Computed values

tetragonal YZr4Ru5 [P4/mmm], substitutional hafnium on the yttrium site (Hf_Y), 1 of 4 replaced; rev-vdW-DF2; density of states N(E) averaged over approximately E_F ± 0.4 eV 0.334 states/eV per atom
cubic Ir2NiGa [Fm-3m], substitutional platinum on the iridium site (Pt_Ir), 1 of 16 replaced; r2SCAN+rVV10; density of states N(E) averaged over approximately E_F ± 0.4 eV 0.664 states/eV per atom; spin polarisation near the Fermi level -55.48 %; total spin magnetic moment of the cell 14.69 μ_B; largest local magnetic moment (spin contribution) 1.058 μ_B
orthorhombic CoPt5 [Amm2], substitutional palladium on the platinum site (Pd_Pt) (site 3 of 5), 1 of 30 replaced; DFT-r2SCAN; density of states N(E) averaged over approximately E_F ± 0.4 eV 1.049 states/eV per atom; spin polarisation near the Fermi level -24.40 %; total spin magnetic moment of the cell 22.69 μ_B; largest local magnetic moment (spin contribution) 2.294 μ_B
rhombohedral Ti2CSb [R-3m], substitutional boron on the carbon site (B_C), 1 of 7 replaced; DFT-r2SCAN; density of states N(E) averaged over approximately E_F ± 0.4 eV 0.772 states/eV per atom